{"compound": "HfO2", "space_group": "Pca21", "system": "C on O's site next to Ti on Hf's site, charge +1, spin 1/2, on the O site with 3 Hf at a mean 2.10 Å, about C1 symmetry, nucleus: O with 3 Hf at 2.04 to 2.12 Å, 2.64 Å from the atom with the most spin", "method": "HSE06", "remark": "this charge is never the stable one; the electron may be partly the host's own", "principal ¹⁷O hyperfine value (smallest in size) [MHz]": -7.52, "principal ¹⁷O hyperfine value (middle in size) [MHz]": -7.71, "principal ¹⁷O hyperfine value (largest in size) [MHz]": -19.5, "core-polarization part of the isotropic ¹⁷O hyperfine coupling [MHz]": 3.02}